First-principles data

r²SCAN run on Hf2MoC3(10-12) surface (space group P-3m1) finished: r²SCAN ΔE_ads(F) = -1.569 eV
r²SCAN run on Y3MgCu4 (space group R-3m), slab: large finished: r²SCAN ΔE_ads(F) = -3.092 eV
r²SCAN run on Cr9CoB6(123) surface (space group I4/m) finished: r²SCAN ΔE_ads(F) = -1.844 eV
r²SCAN run on HfFeSi(101) surface (space group Pnma) finished: r²SCAN ΔE_ads(F) = -2.731 eV
r²SCAN run on Ti4C3N (space group R-3m), (01-18) surface finished: r²SCAN ΔE_ads(F) = -1.113 eV
r²SCAN run on Hf3ZrN3(100) surface (space group I-43m) finished: r²SCAN ΔE_ads(F) = -2.798 eV
r²SCAN run on HoCuAl(11-21) surface (space group P-62m) finished: r²SCAN ΔE_ads(F) = -2.927 eV
r²SCAN run on Ti6Pb2O(0001) surface (space group P-3m1) finished: r²SCAN ΔE_ads(F) = -2.967 eV
r²SCAN run on orthorhombic Ni4Nb2O9(100) surface (space group Pbcn) finished: r²SCAN ΔE_ads(F) = 1.163 eV
r²SCAN run on HfNb6Mo2 (space group C2/m) finished: r²SCAN ΔE_ads(F) = -2.499 eV